First-principles data

Rh (Fm-3m), I trapped at a vacancy, vacancies in equilibrium, under 1 bar each of HI and H2, if no compound forms by DFT-r2SCAN (remark: not checked against measurements) → common logarithm of the equilibrium I-to-host atom ratio in solid solution at 100 °C -39.7, common logarithm of the equilibrium I-to-host atom ratio in solid solution at 400 °C -24.3, common logarithm of the equilibrium I-to-host atom ratio in solid solution at 800 °C -17.0
W (Im-3m), I trapped at a vacancy, vacancies in equilibrium, under 1 bar each of HI and H2, if no compound forms by PBEsol on rescaled r²SCAN geometries (remark: not checked against measurements) → common logarithm of the equilibrium I-to-host atom ratio in solid solution at 100 °C -65.1, common logarithm of the equilibrium I-to-host atom ratio in solid solution at 400 °C -38.5, common logarithm of the equilibrium I-to-host atom ratio in solid solution at 800 °C -26.0
Cu (Fm3̄m), I–vacancy complex, vacancies in thermal equilibrium, HI and H₂ partial pressures of 1 bar each, neglecting compound formation by DFT-r2SCAN (remark: not checked against measurements) → common logarithm of the equilibrium I-to-host atom ratio in solid solution at 100 °C -46.6, common logarithm of the equilibrium I-to-host atom ratio in solid solution at 400 °C -28.1, common logarithm of the equilibrium I-to-host atom ratio in solid solution at 800 °C -19.5